Simulation summary

Crystal & Space group & Case & Functional & Result \\
\hline
YZnGa2 & P4/mmm & neutral Y interstitial, 32-atom cell, from the pure elements & r2SCAN & energy of formation -0.81 eV \\
Cd$_3$Hg$_2$STe$_4$(11-20) & #160 & 6.8-Å-thick slab & EV93 & E$_{vac}$ − E$_{CBM}$ 3.49 eV \\